Si(100)-(2×1), with one H on each dimer atom, then modified (added HCl: 2.5 per nm²), recoil ejection of SiHCl2 from the surface, kick along the outward normal to the group SiHCl2 as a whole, which has 1 Si-Si bond to the surface and whose Si lies 1.08 Å below the highest atom, 1.18 nm² cell at 0 K
functional: PBEsol on r²SCAN geometries
remark: the same calculation in r2SCAN missed its lab check on differences between elements' cohesive energies
E_removal (neutral SiHCl2 to infinite separation, unrelaxed): 2.98 eV